Computed values

beta-trisilicon tetranitride, Au replacing Si (Au_Si) by r2SCAN with HSE06 band edges (remark: spin-orbit coupling matters here, and is left out; less sure for a partly filled d or f shell; an unsure finite-size correction; the host's gap may be too narrow) → (−2/−3) thermodynamic transition level above the valence band edge 3.44 eV, (−2/−3) thermodynamic transition level below the conduction band edge 2.33 eV
a-SiO₂, surface OH number density = 4.1 per nm², etch step (*O)3SiF + HF(g) → (*O)2SiF2 + *OH (HF breaking the Si-O back bond), starting geometry around one Si atom: Si-F bond of 1.59 Å, Si-O bonds of 1.60, 1.63 and 1.63 Å, in a cell of 1.45 nm² by transition-state theory on RPBE//r2SCAN+rVV10 (remark: r2SCAN+rVV10 missed its lab check on barriers; one patch of a glass that a learned potential made; one site of one small amorphous model; the reference surface relaxed to a lower form; the surface is metastable, as it has a lower form) → log10 of the rate in s⁻¹ at which a free site reacts over the barrier with the gas at 1 Torr, 25 °C -11.6, log10 of the rate in s⁻¹ at which a free site reacts over the barrier with the gas at 1 Torr, 250 °C -5.5, log10 of the rate in s⁻¹ at which a free site reacts over the barrier with the gas at 1 Torr, 600 °C -2.2, log10(k/s⁻¹) from the adsorbed state at 25 °C -7.4, log10(k/s⁻¹) from the adsorbed state at 250 °C 1.0, log10(k/s⁻¹) from the adsorbed state at 600 °C 5.5